* Hf3ZrO8 in Pm, point defect P_O (site 2 of 8), 1/16 substitution: GW (G0W0@r2SCAN) (remark: doubtful) computed largest gap near E_F 1.492 eV
* kusachiite (copper bismuth oxide), point defect Si_Cu, 1/4 substitution: HSE06 (remark: not the ground state; doubtful) computed largest gap near E_F 1.332 eV; vs lab value: undoped Bi2CuO4 (P4/ncc): band gap = 1.7 eV
* Cd5Hg2Te7 in Cm: r2SCAN computed largest gap near E_F 0.436 eV, computed electronic gap between occupied and empty levels 0.436 eV
* In5NP4 in I-4, point defect As_P, 1/16 substitution: TASK computed largest gap near E_F 1.085 eV, computed electronic gap between occupied and empty levels 1.085 eV